Simulation summary

hybrid DFT (HSE06) predicts that TiGaAl [I41/amd] has a N(E) within ~0.4 eV of E_F of 0.324 states/eV per atom.
vdW-DF3-opt1 gives Ga substituting for Al (next to 6 Al, 3 Cu and 3 W) in WMoCu2Al8 [P312] (1 in 24) a N(E) within ~0.4 eV of E_F of 0.573 states/eV per atom.
DFT (LDA) predicts that Ag incorporated on the Rh sublattice (AgRh) in YRhPt [C2/m] (1 out of 12) has a N(E) within ~0.4 eV of E_F of 0.760 states/eV per atom.
HSE03 gives Cd incorporated on the Pd sublattice (Cd_Pd) in L12 VPd3 (1 out of 24) (remark: not the ground state) a N(E) within ~0.4 eV of E_F of 0.405 states/eV per atom, a spin polarization near E_F of 26.44 % and a maximum site-projected spin moment of 2.059 μ_B.
BEEF-vdW predicts that Fe incorporated on the Co sublattice (FeCo) in CoCuO3 [R-3] (1 out of 8) has a N(E) within ~0.4 eV of E_F of 0.785 states/eV per atom, a spin polarization near E_F of 1.31 % and a maximum site-projected spin moment of 1.860 μ_B.
DFT (r2SCAN) predicts that Sc6GeSe2S3 [C2/m] has a N(E) within ~0.4 eV of E_F of 0.447 states/eV per atom.
HISS gives Li incorporated on the Ga sublattice (LiGa) (5-fold site) in SrIn4Ga3 [P4/mmm] (1 out of 12) a N(E) within ~0.4 eV of E_F of 0.260 states/eV per atom.
DFT (r2SCAN) gives a neutral Zn-on-Cu antisite defect (ZnCu) (13-fold site) in TaCu3Zn2 [P4/mmm] (24 atoms per supercell) a N(E) within ~0.4 eV of E_F of 0.367 states/eV per atom.